DFT results

An O atom (bonded to C) of intact adsorbed CO on Ru(0001) with 1 ML of H in fcc sites (0.99 nm⁻² coverage) was studied in r2SCAN on r2SCAN+rVV10 geometries, where its O Bader charge (ground state) equals -1.12 e, its final-state Bader charge of O, including the core-hole charge equals -0.71 e and its increase in the adsorbate's Bader electron population with the core hole (an overestimate of the charge transfer) equals 0.87. Within transition-state theory on ωB97M-V//r2SCAN+rVV10, the reaction [C4H10N]* + Hf(NMe2)4 → NMe2* + [C4H10N]Hf(NMe2)3 (Hf(NMe2)4 = tetrakis(dimethylamido)hafnium) at a full inhibitor layer of butylamine (bound by BuNH2 + OH* → C4H10N* + H2O; 4.2 per nm²), less one molecule per cell, on non-crystalline HfO2 with 6.7 surface OH groups per square nanometer (10 Pa gas pressure, 1.19 nm² cell) (remark: not checked against measurements; from a constrained structure, not a true saddle; one patch of a glass that a learned potential made; the constraint may raise the top; the products lie above the transition state; with estimated vibrations) is found to have a log10 of the surface reaction rate constant relative to the adsorbed state, k in s⁻¹, T = 250 °C of 1.0. Within rev-vdW-DF2 on r2SCAN+rVV10 geometries, one Kr atom in a-HfSiO4 (energetically preferred site in one glass model, centered 2.97 Å from the nearest atom of the unperturbed network, closest approach Kr–O at 3.08 Å) (remark: not checked against measurements; a learned potential made the glass) is found to have an insertion energy (from the gas phase, negative when bound) of -0.12 eV. The reaction Mo(C6H6)2 → C12H11Mo* + H* (by C-H scission) at a full inhibitor layer of bis(dimethylamino)dimethylsilane (bound by SiMe2(NMe2)2 → SiC4H12N* + C2H6N*; 1.3 per nm²), less one molecule per cell, on bare W(110) surface (10 Pa gas pressure, 1.48 nm² cell) was studied in transition-state theory on optB88-vdW//r2SCAN+rVV10 (remark: not checked against measurements; a structure isn't fully relaxed; with estimated vibrations), where its log10 of the reactive sticking coefficient at 250 °C equals 0.0.